Simulation summary

Q: What does r2SCAN+rVV10 give for Pd(111) on CaSnO₃(001)?
A: The spacing is 1.73 Å.

Q: What does r2SCAN+rVV10 with HSE06 band edges give for the P6/mmm YSi₂(101̄0)/P4₂/mnm GeO₂(100) interface (remark: this method failed a lab check: a barrier's change between two metals on one substrate)?
A: The electron barrier is -0.225 eV and the hole barrier is 3.98 eV.